Crystal & Symmetry & Functional & Lowest optical phonon at the zone centre (negative if imaginary) [cm⁻¹] \\
\hline
CsH₂PO₃S & Cm, No. 8 & PBEsol & 70.71 \\
Fe₂CoPd₂Ni & P4mm, No. 99 & MACE-MPA-0 (machine-learned potential) & 82.04 \\